Calculated properties

PBEsol run on tetragonal Zr2Ge (space group #140) finished: volume = 19.4 Å3/atom
r²SCAN+rVV10 run on monoclinic Rb16K16NaO8Cl15 (space group #3) finished: volume = 30.8 Å3/atom
r2SCAN run on tetragonal RbLaThTiO6 (space group #129) finished: magnetization M = 0.00 μ_B/atom
rev-vdW-DF2 run on hexagonal Ba2CuGa (space group #194) finished: magnetization M = 0.00 μ_B/atom
r²SCANh run on orthorhombic Al3TiN4 (space group #31) finished: calculated minimum direct band gap = 1.39 eV, volumetric mass density = 3.51 g cm⁻³, energy above the convex hull of competing phases = 214 meV per atom
r2SCAN run on tetragonal YMn2B2C (space group #139), elements: metals finished: minimum anti-site pair energy = 2.77 eV
HSE06 run on hexagonal Sc5Bi3 (space group #193) finished: calculated band gap = 0.00 eV
r²SCAN+rVV10 run on antifluorite dilithium telluride finished: calculated band gap = 2.86 eV
r2SCAN run on orthorhombic Tl4RhRu3O14 (space group #51) finished: volume = 12.1 Å3/atom
r²SCAN+D4 run on monoclinic Au5Bi2Sb4(100) surface (space group #15) finished: work function Φ = 4.45 eV
r2SCAN run on tetragonal strontium sulphate (SrSO4) (space group #88), (001) surface plane finished: VBM depth below vacuum = 7.06 eV
r2SCAN run on monoclinic Hf2TiWC4(10-1) surface (space group #10) finished: surface energy per unit area = 1.70 J m⁻²